First-principles data

Within LDA, an atomically thin sheet of Hf2ZrTiS8 (remark: doubtful: it includes the strain energy of another functional's geometry) is found to have an enthalpy of mixing from the two-dimensional end members Hf3TiS8 and Zr3TiS8 of the same structure type of 0.403 meV/atom.